Computed values

Task: estimate the r²SCAN result for Au5BiIn4 in P3m1.
Answer: DOS within ~0.2 eV of E_F 0.358 states/eV per atom